Computed values

We ran DFT-r2SCAN on an O atom (bonded to 3 In and 1 Zn; 3.66 Å from the defect) at an O vacancy holding two H (charge +2; as one H on metal and a hydroxyl; the missing O was bonded to 1 In, 1 Ga and 1 Zn; nearest metals Ga at 1.8 Å, In at 2.1 Å, Zn at 2.6 Å, Ga at 3.1 Å and Zn at 3.8 Å) in low-density amorphous InGaZnO$_{4}$ (4.75 g/cm³) (remark: not checked against measurements; a learned potential made the glass; without the cell's charged background, about 0.2 eV higher per unit of positive charge; with the core hole its sign may differ) and found that its initial-state oxygen 1s core-electron binding energy minus its mean value in the film without defects is 0.14 eV and its initial-state O 1s core-level shift (CLS) from the same atom's binding energy in the pristine structure is 0.14 eV.
When a surface O atom (bonded to 2 Zn, and to Al of the adsorbate; 0.2 Å above the adsorbate-free surface's top heavy atom) beside the adsorbed product of the step O-H* + AlCl3 → O-AlCl2* + HCl on (0001) face of wurtzite-structure ZnO after hydroxylation, carrying 5.6 OH bridges per nm² (at a coverage of 0.92/nm²) is calculated with r2SCAN on r2SCAN+rVV10 geometries (remark: the slab has an unscreened polarization field; the product may have lower forms), the ground-state Bader charge of O is -1.46 e and the final-state Bader charge of O, including the core-hole charge is -0.86 e.
We ran DFT-PBEsol on polar orthorhombic (Pca21) ZrO2 with Ca on 9.38% of the cation sites and compensating vacancies on 4.69% of the O sites (stress-free, one quasi-random Zr29Ca3O61 cell, single domain, axis 1 the long one and 3 along the polarization as counted from fluorite) (remark: not checked against measurements; the polar phase is strongly distorted) and found that its elastic modulus C11 is 308 GPa, its elastic modulus C22 is 346 GPa, its elastic modulus C33 is 350 GPa, its elastic modulus C23 is 123 GPa, its elastic modulus C13 is 104 GPa and its elastic modulus C12 is 121 GPa.
We ran DFT-HSE06 on Sc/Nb co-substituted Pca2₁ HfO$_{2}$ (Sc on 12.5% of cation sites, Nb on 12.5% of cation sites) (relaxed lattice parameters and positions (zero stress), one Hf$_{24}$Sc$_{4}$Nb$_{4}$O$_{64}$ SQS, no configurational averaging) and found that its average low-frequency dielectric constant at constant strain is 23.3, its static relative permittivity ε$_{r}$ along the long axis a at constant strain is 20.3, its constant-strain static dielectric constant, b-axis component is 25.1 and its ε$_{cc}$(0) at fixed strain, c being the polar axis is 24.4.
When rutile-structured TiO$_{2}$ with 1 magnesium substituted for titanium and 1 missing oxygen atom per 8 formula units (monodomain (110) epilayer, -2% biaxial strain, most stable arrangement identified, sp. gr. Cm, ideal rutile crystal axes a ≤ b, constant-strain conditions at 0 K) is calculated with DFT-PBEsol (remark: the same calculation in r2SCAN+rVV10 missed its lab check; for one orientation of the dopants; the cell is polar, so this may be a frozen ferroelectric's response; undoped rutile TiO2 comes out much too soft), the average static dielectric constant is 51.0, the out-of-plane static κ is 74.2, the static κ along the a axis is 52.9, the static κ along the b axis is 52.9 and the static permittivity ε$_{c}$ is 47.1.
We ran PBE0-D3(BJ)//ωB97X-D3(BJ) on gaseous ClO2 (name: chlorine dioxide) (remark: not checked against measurements) and found that its vertical ionization potential is 10.90 eV, its first adiabatic ionization energy is 10.68 eV, its vertical electron affinity is 1.55 eV and its VDE (anion) is 2.25 eV.
We ran r2SCAN+rVV10 on the etch step (*O)2Si(OH)2 + HCOOH(g) → (*O)Si(OCHO)(OH)2 + *OH (HCOOH breaking the Si-O back bond; once the site has reacted with 1 H2O) on amorphous SiO$_{2}$ surface bearing 4.1 OH per square nanometer (Si site with initial Si-O bond lengths of 1.61, 1.63, 1.63 and 1.63 Å, cleavage of the 1.63 Å bond, 1.45 nm² surface cell) (remark: one patch of a glass that a learned potential made; one site of one small amorphous model; the surface is metastable, as it has a lower form; charges from the smooth valence density) and found that its Bader charge Q$_{B}$ (reacting Si, TS) is 3.24 e and its Bader charge Q$_{B}$ (reacting H, TS) is 0.69 e.
When gaseous VO(OH)2 (name: dihydroxooxovanadium) is calculated with ωB97X-D3(BJ), the zero-point vibrational energy is 0.809 eV, the ω$_{min}$ (harmonic) is 87 1/cm and the highest harmonic frequency ω$_{max}$ is 3929 1/cm.